α-cadmium phosphide by DFT (LDA) → a 8.601 angstrom, c 12.087 angstrom [measured: a = 8.746, c = 12.28 Å (tetragonal)]
Eu9MgB20O41S2 in P63/m by r2SCAN, Reuss's bound at 300 K → bulk modulus B 131 GPa